We ran rev-vdW-DF2 on the reaction SiClOCH(CH2N(CH3)2)(CH3)* → dmap* + SiCl* on Si-terminated NiSi2(111) (dmap: 1-dimethylamino-2-propoxide) (remark: this method missed its lab check) and found that its activation energy from the adsorbed reactant is 0.19 eV.
We ran HSE06 on interstitial N in InGaZnO4 [P2/m] (Ga and Zn ordered in rows, charge +1, spin 1, about Cs symmetry, nucleus: O with 1 Zn at 2.00 Å and 3 In at 2.14 to 2.17 Å, 2.84 Å from the atom with the most spin, mean of 2 alike) (remark: this charge is never the stable one) and found that its p contribution to the site's PAW-sphere spin magnetisation is 0.022 electrons.